{"compound": "lithium magnesium neptunium sulfide Li2MgNpS4", "space_group": "P2/m, no. 10", "method": "r2SCAN", "magnetic moment [μB/atom]": 0.00}